Ni1 Zn7 [Fm-3m] by SevenNet-0 (machine-learned potential) → formation energy -0.09 eV per atom
stillwellite-type BaBPO5 by r²SCAN → formation energy -2.95 eV per atom
MgAg4P2 [P42/mnm] by r²SCAN → formation energy -0.04 eV per atom
S1 Ta1 Te3 Ti1 [P3m1] by RPA@r2SCAN → formation energy -0.75 eV per atom
Au2 Li1 Sb1 [P4/mmm] by r²SCAN → formation energy -0.24 eV per atom
Al1 Cu7 [I4/mmm] by HSE → formation energy -0.09 eV per atom
Hf7 Mo1 [I4/mmm] by PET-OMat-S (machine-learned potential) → formation energy 0.13 eV per atom
As1 Rh1 Zr1 [P4/nmm] by PET-OMat-S (machine-learned potential) → formation energy -0.52 eV per atom